Calculated properties

hexagonal Al1 Ni3 Ta2 in P63/mmc, hexagonal, (10-10) slab, 8.4 Å slab by r²SCAN => WF 4.35 eV
cubic Hg1 Tm1 in Pm-3m, cubic, (110) slab, 5.2 Å slab by optPBE-vdW => WF 3.51 eV
tetragonal Cu1 Sb2 Y1 in P4/nmm, tetragonal, (100) slab, 8.5 Å slab by PBEsol => WF 4.19 eV
orthorhombic Ni1 Sc1 Si3 in Cmmm, orthorhombic, (100) slab, 3.8 Å slab by PBEsol => WF 4.69 eV
cubic Co1 Fe1 Ti1 V1 in F-43m, cubic, (110) slab, 6.1 Å slab by PBEsol => WF 4.51 eV
Ag3Sn4 in C2/m, (001) surface, 5.5 Å film by HSE06 => WF 4.31 eV
Ti8In in I4/mmm, (001) surface, 7.8 Å film by HSE06 => WF 3.73 eV
CaRuRhAs2 in I-4m2, (100) surface, 4.1 Å film by r²SCAN => WF 4.58 eV
tetragonal Al3 Co2 in I4/mmm, tetragonal, (101) slab, 8.6 Å slab by PBEsol => WF 4.30 eV
tetragonal Ag4 La5 Y1 in P4/mmm, tetragonal, (101) slab, 11.0 Å slab by r²SCAN => WF 3.33 eV
orthorhombic C1 Hf2 Zn1 in Cmcm, orthorhombic, (001) slab, 6.7 Å slab by PBEsol => WF 4.06 eV
tetragonal La4 O1 Sn2 in I4/mmm, tetragonal, (100) slab, 4.8 Å slab by HSE12s => WF 2.81 eV
tetragonal Hf3 Pd1 Ru2 in P4/mmm, tetragonal, (110) slab, 9.0 Å slab by PBEsol => WF 4.28 eV
orthorhombic Cu2 La2 O5 in Pbam, orthorhombic, (100) slab, 8.1 Å slab by r²SCAN+SOC => WF 3.40 eV
monoclinic O4 Sc4 Se4 Ti1 in C2/m, monoclinic, (100) slab, 6.6 Å slab by PBEsol => WF 3.68 eV
hexagonal Ga1 Mg1 in P-6m2, hexagonal, (11-20) slab, 4.7 Å slab by PBEsol (remark: doubtful) => WF 3.89 eV
C14 HfFe2, (10-10) slab, 12.6 Å slab by r²SCAN => WF 3.94 eV
tetragonal Cu1 Ti3 in P4/mmm, tetragonal, (110) slab, 8.1 Å slab by HSE06 => WF 4.09 eV
Nb3CN2 in Immm, (001) surface, 18.8 Å film by r²SCAN => WF 3.22 eV
tetragonal Ni2 Sc1 Zr2 in P4/mbm, tetragonal, (100) slab, 3.6 Å slab by HSE12s => WF 3.39 eV
rock-salt neptunium mononitride, (001) slab, 19.2 Å slab by PBEsol => WF 2.53 eV
orthorhombic Cu2Te (dicopper telluride) in Cmcm, orthorhombic, 2D form, 1L by LDA => WF 4.42 eV
Ge2 La1 Pt1 Rh1, film with its surfaces parallel to the (100) planes, about 8 Å thick, orientation given in the ordered crystal's axes, with iridium in place of the outermost platinum by HSE06 => WF 3.91 eV
Mg2YPd4Al in R-3m, (11-20) surface, 4.5 Å film by r²SCAN+D3(BJ) => WF 3.57 eV